Simulation summary

PBEsol on rescaled r²SCAN geometries run on osmium (Os) [P63/mmc, #194], freestanding 2.38 nm (0001) film, thickness of 11 atomic planes (remark: not checked against measurements) finished: energy ΔE above the bulk crystalline phase (T = 0 K) = 0.248 eV/atom, excess energy normalized by the nominal surface area at 0 K = 3.38 J/m²
RPBE on rescaled r²SCAN geometries run on IrAl [Pm-3m], free-standing 0.42 nm thick (110) film, 2 atomic layers (remark: not checked against measurements) finished: energy ΔE above the bulk crystalline phase (T = 0 K) = 0.799 eV/atom, excess energy normalized by the nominal surface area at 0 K = 1.97 J/m²
r²SCAN run on gold (Au) [Fm-3m, #225], freestanding 0.95 nm (111) film, thickness of 4 atomic planes (remark: not checked against measurements) finished: energy ΔE above the bulk crystalline phase (T = 0 K) = 0.202 eV/atom, excess energy normalized by the nominal surface area at 0 K = 0.88 J/m²
PBEsol run on cobalt (Co) [P63/mmc, #194], freestanding NW (wire axis ∥ [2-1-10], D = 0.87 nm), 14 atoms/cell (remark: not checked against measurements) finished: energy ΔE above the bulk crystalline phase (T = 0 K) = 0.883 eV/atom, excess energy normalized by the nominal surface area at 0 K = 2.96 J/m²
PBEsol on rescaled r²SCAN geometries run on molybdenum (Mo) [Im-3m, #229], freestanding 2.28 nm (111) film, thickness of 25 atomic planes (remark: not checked against measurements) finished: energy ΔE above the bulk crystalline phase (T = 0 K) = 0.284 eV/atom, excess energy normalized by the nominal surface area at 0 K = 3.35 J/m²
PBEsol on rescaled r²SCAN geometries run on NiSi2 [Fm-3m], free-standing 0.43 nm diameter [100] nanowire, 6 atoms per repeat, as Ni2Si4 (remark: not checked against measurements; partly reconstructed from the ideal cut) finished: energy ΔE above the bulk crystalline phase (T = 0 K) = 1.448 eV/atom, excess energy normalized by the nominal surface area at 0 K = 1.91 J/m²